Calculated properties

With DFT-HSE06, we obtain for C on N's site next to a vacancy of N in BN in F-43m (charge -1, spin 1/2, about Cs symmetry, nucleus: B with 4 N at 1.55 to 1.57 Å, 4.5 Å from the atom with the most spin) (remark: in a test radical the isotropic part was over 25% off the all-electron value) an a_iso(¹¹B) of 7.56 MHz and a ¹¹B anisotropic hyperfine constant b (A∥ = a + 2b) of 0.85 MHz.